First-principles data

According to PBEsol, Zn₄CuNiSe₈ (zinc copper nickel selenide) [F4̄3m] (remark: doubtful) has an alloy formation enthalpy from the F4̄3m parent compounds Zn₅NiSe₈ and Cu₅NiSe₈ of 17.09 meV per atom.